Calculated properties

When an In atom (neighbours O at 2.08, 2.09, 2.13, 2.24, 2.38 and 2.64 Å; nearest metal Zn at 2.85 Å; 5.76 Å from the defect) at an O vacancy holding one H (charge 0; as H on metal; the missing O was bonded to 1 In, 1 Ga and 1 Zn; nearest metals Ga at 1.9 Å, Zn at 2.3 Å, In at 2.3 Å, Zn at 2.7 Å and In at 3.2 Å) in amorphous InGaZnO4 of low density (5.24 g/cm³) is calculated with LAK on r2SCAN geometries (remark: a learned potential made the glass; it may ionize in a larger cell; this form is never the stable one in HSE06), the spin-up minus spin-down s-electron count in the atomic PAW sphere is 0.002 electrons, the p-orbital spin population in the atom's PAW sphere is 0.000 electrons and the l = 2 spin population in the atom's PAW augmentation sphere is 0.000 electrons.
We ran LAK on r2SCAN geometries on a Ga atom (neighbours O at 1.80, 1.90 and 1.91 Å; H at 1.92 Å; nearest metal Ga at 2.77 Å; 1.62 Å from the defect) with the most spin in its sphere at an O vacancy holding one H (charge 0; as H on metal; the missing O was bonded to 4 Ga; nearest metals Ga at 1.6 Å, Ga at 2.0 Å, Ga at 2.2 Å, Ga at 2.2 Å and Ga at 3.3 Å) in Ga2O3 in the amorphous state (remark: a learned potential made the glass; it may ionize in a larger cell; this form is never the stable one in HSE06) and found that its spin-up minus spin-down s-electron count in the atomic PAW sphere is 0.103 electrons, its p-orbital spin population in the atom's PAW sphere is 0.089 electrons and its l = 2 spin population in the atom's PAW augmentation sphere is 0.006 electrons.
We ran LAK on r2SCAN geometries on an O atom (neighbours Ga at 1.87 Å (which has 3 O), Ga at 1.96 Å (5 O), Zn at 2.19 Å (4 O), In at 2.32 Å (6 O); 4.8 Å from the defect) at an O vacancy holding one H (charge 0; as H on metal; the missing O was bonded to 1 Ga and 3 Zn; nearest metals Ga at 1.8 Å, Zn at 1.9 Å, Zn at 2.2 Å, Zn at 2.7 Å and Zn at 3.3 Å) in amorphous indium gallium zinc oxide with an atomic ratio of In:Ga:Zn = 1:3:6 (remark: a learned potential made the glass; this form is never the stable one in HSE06) and found that its spin-up minus spin-down s-electron count in the atomic PAW sphere is 0.005 electrons and its p-orbital spin population in the atom's PAW sphere is 0.053 electrons.
We ran r²SCAN on a Ga atom (neighbours O at 1.83, 1.83 and 1.86 Å; nearest metal Ga at 3.09 Å; 1.72 Å from the defect) at an O vacancy (charge +1; the missing O was bonded to 1 In and 2 Ga; nearest metals Ga at 1.7 Å, In at 1.9 Å, Ga at 2.6 Å, Ga at 3.3 Å and In at 3.4 Å) in amorphous In-Ga oxide (In:Ga = 1:1) (remark: a learned potential made the glass; this form is never the stable one in HSE06) and found that its spin-up minus spin-down s-electron count in the atomic PAW sphere is 0.043 electrons, its p-orbital spin population in the atom's PAW sphere is 0.077 electrons and its l = 2 spin population in the atom's PAW augmentation sphere is 0.012 electrons.
When a Zn atom (neighbours O at 1.92, 1.96, 1.98 and 2.01 Å; nearest metal Zn at 2.92 Å; 4.99 Å from the defect) at an O vacancy (charge +1; the missing O was bonded to 2 Ga and 1 Zn; nearest metals Ga at 1.9 Å, Ga at 1.9 Å, Ga at 3.5 Å, Ga at 3.6 Å and Zn at 3.6 Å) in gallium zinc oxide (amorphous, 1 Ga per 1 Zn) is calculated with LAK on r2SCAN geometries (remark: a learned potential made the glass; the structure isn't a minimum in HSE06; this form is never the stable one in HSE06), the spin-up minus spin-down s-electron count in the atomic PAW sphere is 0.002 electrons, the p-orbital spin population in the atom's PAW sphere is 0.004 electrons and the l = 2 spin population in the atom's PAW augmentation sphere is 0.004 electrons.
We ran HSE06 on r2SCAN geometries on an In atom (neighbours O at 2.07, 2.08, 2.13 and 2.23 Å; nearest metal In at 2.86 Å; 4.76 Å from the defect) at an O vacancy (charge +1; the missing O was bonded to 2 In and 2 Zn; nearest metals Zn at 2.1 Å, Zn at 2.2 Å, In at 2.3 Å, In at 2.6 Å and Zn at 3.3 Å) in indium zinc oxide (amorphous, 1 In per 2 Zn) (remark: a learned potential made the glass; it may ionize in a larger cell; this form is never the stable one in HSE06) and found that its spin-up minus spin-down s-electron count in the atomic PAW sphere is 0.065 electrons, its p-orbital spin population in the atom's PAW sphere is 0.046 electrons and its l = 2 spin population in the atom's PAW augmentation sphere is 0.014 electrons.
When a Ga atom (neighbours O at 1.86, 1.86 and 1.88 Å; nearest metal Ga at 2.76 Å; 1.92 Å from the defect) with the most spin in its sphere at an O vacancy (charge +1; the missing O was bonded to 4 Ga; nearest metals Ga at 1.9 Å, Ga at 2.3 Å, Ga at 2.3 Å, Ga at 2.4 Å and Ga at 3.2 Å) in indium gallium oxide (amorphous, 1 In per 2 Ga) is calculated with r²SCAN (remark: a learned potential made the glass; this form is never the stable one in HSE06), the spin-up minus spin-down s-electron count in the atomic PAW sphere is 0.106 electrons, the p-orbital spin population in the atom's PAW sphere is 0.120 electrons and the l = 2 spin population in the atom's PAW augmentation sphere is 0.009 electrons.
When a Ga atom (neighbours O at 1.85, 1.86 and 1.88 Å; nearest metal Ga at 2.92 Å; 1.64 Å from the defect) with the most spin in its sphere at an O vacancy (charge +1; the missing O was bonded to 3 Ga; nearest metals Ga at 1.6 Å, Ga at 1.8 Å, Ga at 2.4 Å, Ga at 3.6 Å and Ga at 3.7 Å) in amorphous In-Ga-Zn oxide (In:Ga:Zn = 1:4:1) is calculated with LAK on r2SCAN geometries (remark: a learned potential made the glass; this form is never the stable one in HSE06), the spin-up minus spin-down s-electron count in the atomic PAW sphere is 0.070 electrons, the p-orbital spin population in the atom's PAW sphere is 0.085 electrons and the l = 2 spin population in the atom's PAW augmentation sphere is 0.012 electrons.
When a Ga atom (neighbours O at 1.83, 1.86 and 1.86 Å; nearest metal In at 2.98 Å; 1.68 Å from the defect) at an O vacancy (charge +1; the missing O was bonded to 1 In and 2 Ga; nearest metals Ga at 1.7 Å, In at 1.8 Å, Ga at 2.8 Å, Zn at 3.3 Å and Ga at 3.4 Å) in amorphous In-Ga-Zn oxide (In:Ga:Zn = 1:2:1) is calculated with LAK on r2SCAN geometries (remark: a learned potential made the glass; this form is never the stable one in HSE06), the spin-up minus spin-down s-electron count in the atomic PAW sphere is 0.062 electrons, the p-orbital spin population in the atom's PAW sphere is 0.082 electrons and the l = 2 spin population in the atom's PAW augmentation sphere is 0.010 electrons.
We ran LAK on r2SCAN geometries on an O atom (neighbours Ga at 1.86 Å (which has 3 O), In at 2.10 Å (6 O), In at 2.18 Å (5 O); 3.17 Å from the defect) at an O vacancy holding one H (charge 0; as H on metal; the missing O was bonded to 1 In and 2 Ga; nearest metals Ga at 1.8 Å, Ga at 2.0 Å, In at 2.1 Å, Ga at 3.6 Å and Ga at 3.6 Å) in indium gallium oxide (amorphous, 1 In per 5 Ga) (remark: a learned potential made the glass; it may ionize in a larger cell; this form is never the stable one in HSE06) and found that its spin-up minus spin-down s-electron count in the atomic PAW sphere is 0.008 electrons and its p-orbital spin population in the atom's PAW sphere is 0.076 electrons.
When an O atom (neighbours In at 2.10 Å (which has 5 O), In at 2.11 Å (5 O), In at 2.17 Å (6 O); H at 2.09 Å; 2.09 Å from the defect) at interstitial H (charge 0; as H on metal; nearest metals Zn at 1.8 Å, Ga at 2.6 Å, Zn at 2.8 Å, In at 2.8 Å and In at 3.1 Å) in amorphous indium gallium zinc oxide with an atomic ratio of In:Ga:Zn = 4:2:3 is calculated with HSE06 on r2SCAN geometries (remark: a learned potential made the glass; the structure isn't a minimum in HSE06; this form is never the stable one in HSE06), the spin-up minus spin-down s-electron count in the atomic PAW sphere is 0.006 electrons and the p-orbital spin population in the atom's PAW sphere is 0.077 electrons.
When an In atom (neighbours O at 2.09, 2.10, 2.15, 2.15 and 2.27 Å; nearest metal Zn at 3.09 Å; 5.23 Å from the defect) at an O vacancy (charge +1; the missing O was bonded to 3 In and 1 Zn; nearest metals Zn at 1.8 Å, In at 2.2 Å, In at 2.3 Å, In at 2.5 Å and In at 3.6 Å) in amorphous indium gallium zinc oxide with an atomic ratio of In:Ga:Zn = 5:1:3 is calculated with LAK on r2SCAN geometries (remark: a learned potential made the glass; it may ionize in a larger cell; this form is never the stable one in HSE06), the spin-up minus spin-down s-electron count in the atomic PAW sphere is 0.002 electrons, the p-orbital spin population in the atom's PAW sphere is 0.000 electrons and the l = 2 spin population in the atom's PAW augmentation sphere is 0.000 electrons.
We ran HSE06 on r2SCAN geometries on an In atom (neighbours O at 2.09, 2.19, 2.26 and 2.30 Å; nearest metal Zn at 2.90 Å; 1.79 Å from the defect) with the most spin in its sphere at an O vacancy holding one H (charge 0; as H on metal; the missing O was bonded to 2 In and 2 Zn; nearest metals In at 1.8 Å, In at 2.0 Å, In at 2.5 Å, Zn at 2.5 Å and Zn at 2.8 Å) in amorphous indium gallium zinc oxide with an atomic ratio of In:Ga:Zn = 5:1:6 (remark: a learned potential made the glass; it may ionize in a larger cell; this form is never the stable one in HSE06) and found that its spin-up minus spin-down s-electron count in the atomic PAW sphere is 0.101 electrons, its p-orbital spin population in the atom's PAW sphere is 0.056 electrons and its l = 2 spin population in the atom's PAW augmentation sphere is 0.011 electrons.
When a Ga atom (neighbours O at 1.82, 1.86, 1.89 and 1.89 Å; nearest metal Ga at 3.08 Å; 3.97 Å from the defect) at an O vacancy (charge +1; the missing O was bonded to 3 Ga and 1 Zn; nearest metals Ga at 1.6 Å, Ga at 1.9 Å, Zn at 2.6 Å, Ga at 2.8 Å and Ga at 3.6 Å) in gallium zinc oxide (amorphous, 5 Ga per 1 Zn) is calculated with LAK on r2SCAN geometries (remark: a learned potential made the glass; this form is never the stable one in HSE06), the spin-up minus spin-down s-electron count in the atomic PAW sphere is 0.004 electrons, the p-orbital spin population in the atom's PAW sphere is 0.004 electrons and the l = 2 spin population in the atom's PAW augmentation sphere is 0.001 electrons.
We ran HSE06 on r2SCAN geometries on an O atom (neighbours Ga at 1.85 Å (which has 3 O), Ga at 1.97 Å (5 O), Zn at 2.06 Å (4 O), Ga at 2.17 Å (5 O); 3.34 Å from the defect) at an O vacancy (charge +1; the missing O was bonded to 2 Ga and 2 Zn; nearest metals Ga at 1.8 Å, Zn at 2.1 Å, Ga at 2.4 Å, Zn at 2.5 Å and Ga at 3.4 Å) in gallium zinc oxide (amorphous, 2 Ga per 1 Zn) (remark: a learned potential made the glass; this form is never the stable one in HSE06) and found that its spin-up minus spin-down s-electron count in the atomic PAW sphere is 0.006 electrons and its p-orbital spin population in the atom's PAW sphere is 0.048 electrons.
We ran r²SCAN on a Zn atom (neighbours O at 1.98, 2.02, 2.07 and 2.11 Å; H at 1.78 Å; nearest metal Zn at 2.94 Å; 1.78 Å from the defect) at interstitial H (charge 0; as H on metal; nearest metals Zn at 1.7 Å, Zn at 1.8 Å, Zn at 3.1 Å, Zn at 3.3 Å and Ga at 3.3 Å) in gallium zinc oxide (amorphous, 1 Ga per 5 Zn) (remark: a learned potential made the glass; the structure isn't a minimum in HSE06; this form is never the stable one in HSE06) and found that its spin-up minus spin-down s-electron count in the atomic PAW sphere is -0.009 electrons, its p-orbital spin population in the atom's PAW sphere is -0.006 electrons and its l = 2 spin population in the atom's PAW augmentation sphere is 0.060 electrons.
We ran LAK on r2SCAN geometries on an In atom (neighbours O at 2.03, 2.05, 2.08 and 2.10 Å; nearest metal Zn at 3.00 Å; 5.07 Å from the defect) at an O vacancy (charge +1; the missing O was bonded to 3 Zn; nearest metals Zn at 1.9 Å, Zn at 1.9 Å, Zn at 2.5 Å, Zn at 3.0 Å and Zn at 3.0 Å) in amorphous In-Ga-Zn oxide (In:Ga:Zn = 1:1:4) (remark: a learned potential made the glass; it may ionize in a larger cell; this form is never the stable one in HSE06) and found that its spin-up minus spin-down s-electron count in the atomic PAW sphere is 0.007 electrons, its p-orbital spin population in the atom's PAW sphere is 0.002 electrons and its l = 2 spin population in the atom's PAW augmentation sphere is 0.000 electrons.
When a Zn atom (neighbours O at 1.92, 1.93 and 1.95 Å; nearest metal In at 2.92 Å; 2.06 Å from the defect) at an O vacancy (charge +1; the missing O was bonded to 1 In and 2 Zn; nearest metals In at 1.7 Å, Zn at 2.1 Å, Zn at 2.7 Å, In at 3.6 Å and In at 3.6 Å) in amorphous In-Zn oxide (In:Zn = 5:1) is calculated with r²SCAN (remark: a learned potential made the glass; this form is never the stable one in HSE06), the spin-up minus spin-down s-electron count in the atomic PAW sphere is 0.008 electrons, the p-orbital spin population in the atom's PAW sphere is 0.026 electrons and the l = 2 spin population in the atom's PAW augmentation sphere is 0.019 electrons.
When an O atom (neighbours Ga at 1.86 Å (which has 3 O), Zn at 2.00 Å (4 O), Zn at 2.10 Å (5 O), In at 2.19 Å (5 O); 2.54 Å from the defect) at an O vacancy (charge +1; the missing O was bonded to 2 Ga and 1 Zn; nearest metals Ga at 1.8 Å, Ga at 1.8 Å, Zn at 2.1 Å, Ga at 2.9 Å and Zn at 3.5 Å) in amorphous indium gallium zinc oxide with an atomic ratio of In:Ga:Zn = 1:3:2 is calculated with HSE06 on r2SCAN geometries (remark: a learned potential made the glass; this form is never the stable one in HSE06), the spin-up minus spin-down s-electron count in the atomic PAW sphere is 0.004 electrons and the p-orbital spin population in the atom's PAW sphere is 0.073 electrons.
We ran r²SCAN on an O atom (neighbours Ga at 1.84 Å (which has 3 O), In at 2.10 Å (6 O), In at 2.11 Å (5 O); 3.34 Å from the defect) at an O vacancy (charge +1; the missing O was bonded to 2 In and 2 Ga; nearest metals Ga at 1.8 Å, In at 2.5 Å, Ga at 2.6 Å, In at 2.8 Å and Ga at 3.4 Å) in amorphous In-Ga oxide (In:Ga = 2:1) (remark: a learned potential made the glass; it may ionize in a larger cell; this form is never the stable one in HSE06) and found that its spin-up minus spin-down s-electron count in the atomic PAW sphere is 0.005 electrons and its p-orbital spin population in the atom's PAW sphere is 0.027 electrons.
When an In atom (neighbours O at 2.05, 2.12, 2.19, 2.22, 2.26 and 2.35 Å; nearest metal Zn at 3.02 Å; 4.73 Å from the defect) at an O vacancy (charge +1; the missing O was bonded to 2 In and 2 Zn; nearest metals Zn at 1.9 Å, In at 2.0 Å, In at 2.5 Å, Zn at 3.0 Å and Ga at 3.4 Å) in amorphous indium gallium zinc oxide with an atomic ratio of In:Ga:Zn = 1:1:2 is calculated with r²SCAN (remark: a learned potential made the glass; this form is never the stable one in HSE06), the spin-up minus spin-down s-electron count in the atomic PAW sphere is 0.003 electrons, the p-orbital spin population in the atom's PAW sphere is 0.001 electrons and the l = 2 spin population in the atom's PAW augmentation sphere is 0.001 electrons.
When an In atom (neighbours O at 2.04, 2.05, 2.05 and 2.09 Å; nearest metal Zn at 3.24 Å; 4.51 Å from the defect) at an O vacancy (charge +1; the missing O was bonded to 1 In, 1 Ga and 2 Zn; nearest metals Ga at 1.7 Å, Zn at 2.3 Å, In at 2.4 Å, Zn at 2.5 Å and Zn at 3.3 Å) in amorphous indium gallium zinc oxide with an atomic ratio of In:Ga:Zn = 4:1:1 is calculated with r²SCAN (remark: a learned potential made the glass; it may ionize in a larger cell; this form is never the stable one in HSE06), the spin-up minus spin-down s-electron count in the atomic PAW sphere is 0.002 electrons, the p-orbital spin population in the atom's PAW sphere is 0.001 electrons and the l = 2 spin population in the atom's PAW augmentation sphere is 0.000 electrons.
We ran HSE06 on r2SCAN geometries on an O atom (neighbours In at 2.07 Å (which has 5 O), In at 2.07 Å (4 O), In at 2.09 Å (6 O); 3.92 Å from the defect) at an O vacancy holding one H (charge 0; as H on metal; the missing O was bonded to 1 In, 1 Ga and 1 Zn; nearest metals Ga at 1.8 Å, Zn at 1.9 Å, In at 2.7 Å, Zn at 3.0 Å and Zn at 3.3 Å) in amorphous In-Ga-Zn oxide (In:Ga:Zn = 2:1:2) (remark: a learned potential made the glass; it may ionize in a larger cell; this form is never the stable one in HSE06) and found that its spin-up minus spin-down s-electron count in the atomic PAW sphere is 0.007 electrons and its p-orbital spin population in the atom's PAW sphere is 0.049 electrons.